DFT results

Crystal & Symmetry & Theory & Remark & E$_{f}$ [eV per atom] \\
\hline
GeSc$_{2}$SiTi$_{2}$ & Imma & WC & doubtful: it includes the strain energy of another functional's geometry & -0.76 \\
TaTe$_{2}$ (tantalum ditelluride) & R3m & r2SCAN+D3(BJ) & - & -0.39 \\
P$_{2}$Pt$_{5}$ & C2/c & HSE06 & doubtful: it includes the strain energy of another functional's geometry & -0.54 \\
HgSSeZn & Cm & LDA & doubtful: it includes the strain energy of another functional's geometry & -0.46 \\
Mg$_{2}$Sr$_{3}$ & P4/mmm & AM05 & - & -0.08 \\
B$_{4}$La$_{2}$Rh$_{5}$ & Fmmm & PBEsol & - & -0.72 \\
GaBNP & C2/m & LDA & doubtful: it includes the strain energy of another functional's geometry & -0.40 \\
BeNaAgSnSe4 & I-4 & PET-OMAD-S (machine-learned potential) & - & -0.49 \\